tetragonal Rh2CoAl4 (space group P4/mmm), substitutional silver impurity at the rhodium site (site 1 of 2), substituted fraction x = 1/8 by DFT (LDA) → density of states within about 0.4 eV of the Fermi level 0.494 states/eV per atom